compound, theory, remark, transition level above valence band (+1/0) [eV], transition level below conduction band (+1/0) [eV], transition level relative to the vacuum level (+1/0) [eV], transition level above valence band (0/-1) [eV], transition level below conduction band (0/-1) [eV], transition level relative to the vacuum level (0/-1) [eV]
substitutional defect Ni_Te in an unsupported 2H-MoTe2 sheet one monolayer thick, dielectric-dependent range-separated hybrid r²SCAN, such values missed their lab check, 0.23, 1.67, -5.17, 1.55, 0.35, -3.84